Computed values

At the r2SCAN level, Rb8Na2LiInAl4F24 (#123) shows a total magnetic moment per atom of 0.00 Bohr magnetons per atom.
At the r²SCAN+U+rVV10 level, Ti2GeMo(PO4)6 (R3) shows a total magnetic moment per atom of 0.00 Bohr magnetons per atom.
According to r²SCAN+rVV10, KTaSeS (#186) has a total magnetic moment per atom of 0.00 Bohr magnetons per atom.
According to r2SCAN, Na14Tl (#136) (remark: the magnetic order is undecided) has a total magnetic moment per atom of 0.01 Bohr magnetons per atom.